r2SCAN meta-GGA gives monoclinic PtNi$_5$Co (Cm, monoclinic) a formation energy per atom of -0.04 eV per atom.